{"formula": "ScHOSe", "sg": "P21/m", "xc": "BEEF-vdW", "electron effective mass [m_0]": 1.21}
{"formula": "tetragonal As1 Ca1 F1 Rh1", "sg": "P4/nmm, #129", "case": "neutral F vacancy, 32-atom cell", "xc": "r2SCAN+SOC", "electronic DOS in a window of about ±0.4 eV centered on the Fermi energy [states/eV per atom]": 0.445}
{"formula": "triclinic C1 Hf3 N6 Zr4", "sg": "P1, #1", "case": "neutral Zr vacancy (site 2 of 4), 28-atom cell, from the pure elements", "xc": "PET-OMat-S (machine-learned potential)", "E_form [eV]": 3.8}
{"formula": "tetragonal Ag1 Au1 Ta1(110) surface", "sg": "P4/nmm, #129", "case": "4.0 Å film", "xc": "DFT (PBEsol)", "E_vac − E_F [eV]": 4.5}
{"formula": "MnP-type WP(110) surface", "sg": "Pnma, #62", "case": "8.4 Å film", "xc": "BEEF-vdW", "electronic DOS in a window of about ±0.2 eV centered on the Fermi energy [states/eV per atom]": 0.586}
{"formula": "orthorhombic Cu5 Rh1(100) surface", "sg": "Cmmm, #65", "case": "3.7 Å film", "xc": "r2SCAN meta-GGA", "remark": "doubtful", "electronic DOS in a window of about ±0.2 eV centered on the Fermi energy [states/eV per atom]": 0.581}
{"formula": "monoclinic Cl6 Hg1 Pd1 Tl2(100) surface", "sg": "C2/m, #12", "case": "10.3 Å film", "xc": "r2SCAN meta-GGA", "valence band maximum below the vacuum level [eV]": 6.3}
{"formula": "hexagonal Ru1 Si2 Zr6", "sg": "P-62m, #189", "xc": "r2SCAN-L", "volume [Å³ per atom]": 20}
{"formula": "half-Heusler LiGaSi(110) surface", "case": "10.3 Å film", "xc": "DFT (PBEsol)", "remark": "doubtful", "E_vac − E_F [eV]": 4.1}
{"formula": "chalcopyrite CuGaTe₂", "sg": "I-42d, #122", "case": "Cr atom occupying a Cu lattice site, 1 in 10", "xc": "GW (G0W0@r2SCAN)", "calculated largest energy gap near the Fermi level [eV]": 0.516, "calculated E_LUMO − E_HOMO [eV]": 0.516, "experiment": "undoped CuGaTe2 (chalcopyrite, I-42d): band gap = 1.23 eV"}
{"formula": "TaNi8", "sg": "I4/mmm", "xc": "r2SCAN meta-GGA", "electronic DOS in a window of about ±0.4 eV centered on the Fermi energy [states/eV per atom]": 0.920, "spin polarisation of the electronic states near the Fermi level [%]": -52.07, "maximum atom-resolved spin moment [μB]": 0.429}
{"formula": "orthorhombic ordered In₀.₂Al₀.₈Sb", "sg": "Imm2, #44", "xc": "DFT-LDA", "volume [Å³ per atom]": 29}
{"formula": "hexagonal C2 F1 K1 O6 Pb2", "sg": "P6₃/mmc, #194", "case": "2D form, 1 layer", "xc": "HSE06+D3", "electron effective mass [m_0]": 1.41}
{"formula": "tetragonal Cd1 F6 Mg1 Rb2", "sg": "P4/mmm, #123", "case": "Br atom occupying a F lattice site (next to 2 Cd), 1 in 18", "xc": "DFT (PBEsol)", "energy of substitution [eV]": 3.1}
{"formula": "cubic Ba1 O6 Sr1 Ti1 Zr1", "sg": "F-43m, #216", "xc": "PBEsol+U", "volume [Å³ per atom]": 13}
{"formula": "tetragonal Mn1 Pt9 Sc2", "sg": "P4/mmm, #123", "case": "neutral Pt vacancy (site 4 of 4), 24-atom cell, from the pure elements", "xc": "DFT (PBEsol)", "E_form [eV]": 1.9}
{"formula": "ordered AuBr₀.₅I₀.₅", "case": "2D form", "xc": "rMS-RPBEl", "remark": "doubtful", "valence band maximum below the vacuum level [eV]": 4.7}
{"formula": "bromellite (BeO)", "case": "Pt atom occupying a Be lattice site, 1 in 18", "xc": "DFT (PBEsol)", "calculated largest energy gap near the Fermi level [eV]": 2.491, "calculated E_LUMO − E_HOMO [eV]": 0.397, "experiment": "undoped BeO (P63mc): band gap = 10.6 eV"}
{"formula": "monoclinic ordered Sn₁.₅Ge₃.₅C", "sg": "Cm, #8", "xc": "SCAN+rVV10", "electronic DOS in a window of about ±0.4 eV centered on the Fermi energy [states/eV per atom]": 0.162}
{"formula": "Mg2RuH6", "sg": "Fm-3m", "case": "(111) surface, 3.8 Å film", "xc": "r2SCAN meta-GGA", "electron affinity [eV]": 1.6}
{"formula": "monoclinic Ga1 In3 S4 Te2", "sg": "Cm, #8", "xc": "r2SCAN meta-GGA", "a-axis length [Å]": 13.72, "b lattice parameter [Å]": 4.023, "c [Å]": 11.92}
{"formula": "cubic Li1 Pd2", "sg": "Fd-3m, #227", "case": "neutral Li vacancy, 24-atom cell", "xc": "r2SCAN meta-GGA", "electronic DOS in a window of about ±0.4 eV centered on the Fermi energy [states/eV per atom]": 0.493}
{"formula": "monoclinic Au2 F8 Mg1", "sg": "C2/m, #12", "xc": "PET-MAD-S 1.6+D3(BJ) (machine-learned potential)", "remark": "without LO-TO splitting", "highest Γ-point phonon frequency [cm^-1]": 607}
{"formula": "hexagonal Cd2 Dy1", "sg": "P6/mmm, #191", "xc": "SCAN+rVV10", "remark": "doubtful: it includes the strain energy of another functional's geometry", "formation energy [eV per atom]": -0.4}